Si(111), with one OH on each top Si atom, after replacing 0.9 OH per nm² by Cl, 1.15 nm² cell by r2SCAN+rVV10 (remark: from a provisional projection) => bond-averaged Cl-Si ICOHP for added Cl atoms with Si coordination number 1 -6.47 eV, mean Cl-Si bond order (ICOBI) for added Cl bonded to 1 Si 0.83